transition-state theory on r2SCAN+rVV10 run on clean tungsten (110) surface, reaction MoCl5 → MoCl5* (between the inhibitors) at a full inhibitor layer of hexanethiol (bound by HexSH → C6H13S* + ½ H2; 6.1 per nm²), less one molecule per cell,, supercell area 1.48 nm², p_gas = 10 Pa (remark: not checked against measurements; each molecule is taken to wait as the bound ion; from a constrained structure, not a true saddle; the adsorbed precursor is ionized, so this holds only at about one per cell; the inhibitors move aside, over an unknown barrier; the reference layer relaxed to a lower form; the top may be a constrained point on the way into the layer; with estimated vibrations) finished: Arrhenius activation energy at 400 °C, relative to the adsorbed state = 1.13 eV, log10 of the pre-exponential factor for the reaction from the adsorbed state in s⁻¹ at 400 °C = 12.2, log10[k(400 °C)/s⁻¹] for the adsorbed precursor state reacting = 3.7
HSE06 run on InGaZnO4 [No. 10], antisite indium on the zinc sublattice, cation-ordered supercell, global-minimum configuration found per charge state (remark: not checked against measurements) finished: V_rel (q = +1, E_F = VBM) = 8.8 Å^3, relaxation volume for q = +1, E_F at the CBM = 12.5 Å^3, gradient of formation energy against tensile biaxial strain, (001) plane, charge +1, p-type limit (E_F at VBM) = 19 meV/%, strain derivative of the defect formation energy under uniaxial tension along [100], charge state +1, Fermi level at the VBM = -8 meV/%
scalar-relativistic r2SCAN run on two-atom system of uncharged Sc and Hg in free space, spin-polarized (unrestricted), lowest state found finished: ⟨S²⟩ value at R = 0.3 Å = 3.76, ⟨S²⟩ value at R = 0.35 Å = 0.75, ⟨S²⟩ value at R = 0.4 Å = 0.76, ⟨S²⟩ value at R = 0.45 Å = 0.77, ⟨S²⟩ value at R = 0.5 Å = 3.76, ⟨S²⟩ value at R = 0.6 Å = 8.75
transition-state theory on r2SCAN+rVV10 run on a-SiO2 with an OH site density of 4.1 sites/nm², reaction [C2H3O2]* + MoOF4 → F* + [C2H3O2]MoOF3 at a full inhibitor layer of acetic acid (bound by AcOH + OH* → C2H3O2* + H2O; 3.4 per nm²), less one molecule per cell,, supercell area 1.45 nm², p_gas = 10 Pa (remark: not checked against measurements; from a constrained structure, not a true saddle; one patch of a glass that a learned potential made; the slab has a lower form; with estimated vibrations) finished: Arrhenius activation energy at 400 °C, relative to the adsorbed state = 0.61 eV, log10 of the pre-exponential factor for the reaction from the adsorbed state in s⁻¹ at 400 °C = 13.2, log10[k(400 °C)/s⁻¹] for the adsorbed precursor state reacting = 8.7, common logarithm of the rate coefficient for the reverse process (per second) at 400 °C = 8.3, log10 of the reaction probability at 400 °C = -1.1
transition-state theory on optB88-vdW//r2SCAN+rVV10 run on clean ruthenium (0001) surface, reaction [C6H15O3Si]* + HfCp(NMe2)3 → NMe2* + [C6H15O3Si]Hf(C5H5)(NMe2)2* (HfCp(NMe2)3 = (cyclopentadienyl)tris(dimethylamido)hafnium) at a full inhibitor layer of trimethoxy(propyl)silane (bound by Si(nPr)(OMe)3 → SiC6H15O3* + ½ H2; 1.9 per nm²), supercell area 1.57 nm², p_gas = 10 Pa (remark: not checked against measurements; an unconfirmed saddle; the product can fall back, so it assumes a further step that takes 1 s; with estimated vibrations) finished: log10(r_net / s⁻¹) per site at 150 °C, competing reactions neglected = -25.9, log10(r_net / s⁻¹) per site at 250 °C, competing reactions neglected = -23.2, log10(r_net / s⁻¹) per site at 350 °C, competing reactions neglected = -22.7
HSE06 run on InAs, scandium substituting for indium, charge state q = 0 finished: Sc self-force constant (same in all directions) = 8.8 eV/Å²
B3LYP-D4/C-PCM run on the first transition state in the aqueous cleavage of the Ge-O bond of Ge(OH)3-OGeH3 (a cluster model of GeO2) by F⁻, 3 further explicit waters, etchant at 1 mol/L, associative path; at this point: Ge-F forms finished: Ge–O(leaving group) distance = 1.777 Å, unsigned wavenumber of the imaginary mode = 109 1/cm, interatomic distance r(Ge-F) for the developing bond = 2.478 Å, attack angle relative to the bond to the leaving group = 80 degrees
r2SCAN + Boltzmann transport with a constant mean free path run on C15 LaPt2, relaxed using the r2SCAN functional (remark: this method missed its lab check) finished: apparent carrier conc. n_Hall at 295 K (from magnitude of avg. R_H) = 0.359 ×10²² cm⁻³, Hall mobility per nm of mean free path at 295 K = 6.81 cm²/Vs